Calculated properties

Within PBE+D3(BJ), LaAlTe3 (P3m1) is found to have a calculated lowest direct band-gap energy E_dir of 0.530 eV.
Within WC, yttrium scandium gallium nitride (YScGa2N4) (R-3m) is found to have a calculated lowest direct band-gap energy E_dir of 1.830 eV.
Within HSE06@PBE, InS (R3m) is found to have a calculated lowest direct band-gap energy E_dir of 1.336 eV. In experiments on InS (β, orthorhombic), the smallest direct gap is 2.58 eV.
titanium tin sulfide (TiSnS4) (P3m1) (constrained to the ZrSnS4 lattice) was studied in PBE+D3(BJ), where its calculated lowest direct band-gap energy E_dir equals 0.500 eV.
ordered In0.5Al0.5N (P3m1) (constrained to the GaAlN2 lattice) was studied in PBE0@PBE, where its calculated lowest direct band-gap energy E_dir equals 2.748 eV. In experiments on In0.5Al0.5N (alloy, wurtzite, P63mc), the optical gap is 2.56 eV (film, sputtered on sapphire, degenerate n-type 10^20-10^21 cm-3, Burstein-Moss shifted).
rock-salt LiBr (Fm-3m) was studied in RPBE, where its calculated lowest direct band-gap energy E_dir equals 4.900 eV. Experimentally, it has a band gap of 7.6 eV (NaCl structure).
cesium lithium indium chloride (Cs2LiInCl6) (P4/mmm) (under biaxial strain of +1.6% in the (001) plane, other dimensions fixed) was studied in PBEsol, where its calculated lowest direct band-gap energy E_dir equals 1.305 eV.
Within LDA, cubic cesium zirconium iodide is found to have a calculated lowest direct band-gap energy E_dir of 1.528 eV.
potassium lanthanum hafnium oxide (KLaHf2O6) (Amm2) was studied in HSE06@PBE, where its calculated lowest direct band-gap energy E_dir equals 5.766 eV.
HfZrO4 (P-4m2) was studied in PBE0, where its calculated lowest direct band-gap energy E_dir equals 6.819 eV.
Within HSE06@PBE, GeSi2N4 (Cc) (under uniaxial strain of +1% in the [010] direction, other dimensions fixed) is found to have a calculated lowest direct band-gap energy E_dir of 4.708 eV.
calcium magnesium arsenide (CaMg2As2) (P-3m1) was studied in HSE06@PBE, where its calculated lowest direct band-gap energy E_dir equals 2.406 eV.